DFT results

a rearranged form of fluorinated monoclinic ZrO2(-111), with F, after replacing 4.5 O per nm² by 2 F each, 1.33 nm² cell
functional: r2SCAN+rVV10
remark: a rebuilt layer, which a real surface needn't reach; from a provisional projection
ICOHP_avg(F–Zr) for introduced F bound to 3 Zr (the highest of them more than 0.6 Å above that F): -2.37 eV
mean F–Zr bond index ICOBI for added F located more than 0.6 Å below the topmost of its 3 bonded Zr: 0.25